Task: estimate the HSE06 on r2SCAN geometries result for an O atom (bonded to 2 Ga and 1 Zn; 3.14 Å from the defect) at an O vacancy (charge 0; the missing O was bonded to 1 Ga and 3 Zn; nearest metals Zn at 1.7 Å, Zn at 1.8 Å, Ga at 1.8 Å, Zn at 2.6 Å and In at 3.4 Å) in amorphous form of InGaZnO4 (remark: such values missed their lab check; a learned potential made the glass).
Answer: quadrupole coupling C_Q of ¹⁷O 4.59 MHz